Calculated properties

[r2SCAN+rVV10//rev-vdW-DF2] an adlayer of CH on Al-terminated θ-CuAl2(001), 1.46 nm² cell (remark: not checked against measurements; the surface itself rearranges): average formation energy per adsorbate at a coverage of 2.7 nm⁻², relative to gas-phase CH4 and H2 = 0.69 eV, average formation energy per adsorbate at a coverage of 5.5 nm⁻², relative to gas-phase CH4 and H2 = 0.67 eV, average formation energy per adsorbate at a coverage of 6.2 nm⁻², relative to gas-phase CH4 and H2 = 0.79 eV, average formation energy per adsorbate at a coverage of 6.8 nm⁻², relative to gas-phase CH4 and H2 = 0.87 eV, average formation energy per adsorbate at a coverage of 8.2 nm⁻², relative to gas-phase CH4 and H2 = 1.00 eV, average formation energy per adsorbate at a coverage of 8.9 nm⁻², relative to gas-phase CH4 and H2 = 1.06 eV